Simulation summary

Crystal; Symmetry; Case; Theory; Result
InAlBP₃; Pmn2₁, no. 31; -; r2SCAN; computed min. direct gap 0.790 eV
Mg₇Zn; Fm-3m, no. 225; -; PET-MAD-S 1.6 (machine-learned potential); atomic volume 21.5 Å³ per atom
CsVN₂; Fd-3m, no. 227; -; HSE06; formation energy from the elements -0.80 eV atom⁻¹
Ge2As2Te5; P-3m1; -2.25% uniaxial strain along [11-20]; rVV10; atomic volume 28.8 Å³ per atom